gaseous PdCp2 (name: bis(cyclopentadienyl)palladium) was studied in ωB97M-V//ωB97X-D3(BJ), where its C 2p contribution to the orbital occupied by the extra electron in the rearranged anion equals 59 %, its Pd 4d contribution to the orbital occupied by the extra electron in the rearranged anion equals 40 % and its spatial extent (rms radius) of the excess-electron orbital in the anion at its rearranged geometry equals 2.3 Å.